RbZnP in P63/mmc, hexagonal by r²SCAN+rVV10 with independent particles and HSE06's gap, where absorption reaches 1 per μm -> threshold energy hν for an absorption coefficient of 1 per micron 1.56 eV